Task: estimate the LDA result for a neutral Al vacancy (site 3 of 4) in InGa2Al5N8 (Pmm2) (32-atom cell) (remark: doubtful).
Answer: net spin moment of the cell 0.000 μB and largest spin moment on one atom 0.000 μB

Task: estimate the TM result for monoclinic BiSb₅Se₉ (Cm) (remark: doubtful: it includes the strain energy of another functional's geometry).
Answer: energy of mixing from Bi2Se3 and Sb2Se3 in the R-3m structure 0.224 meV/atom